DFT results

Sr3Hf3O6(BO3)2 (space group P-62m) by r²SCAN → calculated density 6.21 g/cm3, decomposition energy ΔE_d (compound minus competing phases) 37 meV atom⁻¹, cohesion energy 6.94 eV per atom
ZrBeB4 (space group Cmmm) by r²SCAN → calculated density 4.59 g/cm3, decomposition energy ΔE_d (compound minus competing phases) 68 meV atom⁻¹, cohesion energy 6.23 eV per atom, electronic density of states at the Fermi level N(E_F) 0.15 per eV per atom
NaVWO6 (space group Cc) by r²SCAN → enthalpy of formation -2.36 eV per atom
CsBaBi (space group Pnma) by HSE06 → magnetization M 0.00 μB per atom
HfTa4N3 (space group R-3m) by LDA → TD-DFT reflectivity R at λ = 58.4 nm 21.4 %, TD-DFT reflectivity R at λ = 30.4 nm 3.5 %, attenuation length at a wavelength of 58.4 nm from time-dependent DFT 7.2 nm, attenuation length at a wavelength of 30.4 nm from time-dependent DFT 6.3 nm
Ti2B2N (space group R-3m) by PBEsol with the coupling to phonons → linear specific heat coefficient 7.23 mJ/(mol K²)
KNiIO6 (space group P312) by r²SCAN+U → mean atomic volume 14.3 Å^3/atom
YScTe2 (space group P-3m1) by r²SCAN+rVV10 → enthalpy of formation -1.46 eV per atom